DFT results

Within rev-vdW-DF2//r2SCAN+rVV10, the reaction O-H* + Cu(acac)2 → O-Cu(acac)* + Hacac (first ligand exchange) on OH-terminated α-Al<sub>2</sub>O<sub>3</sub>(0001) with a bridging-OH coverage of 15.3 per nm² (1.37 nm² cell) (remark: not checked against measurements) is found to have an adsorption energy before reaction (negative if bound) of -1.62 eV, a reaction energy (from the separated reactants to the separated products) of 0.44 eV, a reaction energy (from the separated reactants to the separated products, at the best site found) of 0.11 eV, a reaction energy (from the separated reactants to the adsorbed products, before desorption) of -0.38 eV and a desorption energy of the gaseous product of 0.82 eV. Within HSE, Er replacing Ga (ErGa) in ordered Ga<sub>0.75</sub>Al<sub>0.25</sub>P [P-43m, no. 215] (an ordered alloy) is found to have a distance from the Er atom to its nearest neighbour, P (charge 0) of 2.64 Å and a displacement of the Er atom from the lattice site (charge 0) of 0.03 Å.